DFT results

compound & system & theory & remark & isotropic HFCC for lanthanum-139 [MHz] & anisotropic ¹³⁹La hyperfine coupling constant b (A∥ = a + 2b) [MHz] \\
\hline
hexagonal La$_2$O$_3$ & $\mathrm{Hf_{La}}$–$\mathrm{Vac_{O}}$, charge 0, spin 1/2, on the O site with 4 La at a mean 2.39 Å, about Cs symmetry, nucleus: La with 6 O at 2.37 to 2.79 Å, with the most spin, mean of 2 alike & HSE & hardly checked against measurements for such a metal; this charge is never the stable one; the orbital term is left out, and may be large; the isotropic part lacks core polarization & 23.8 & -6.02 \\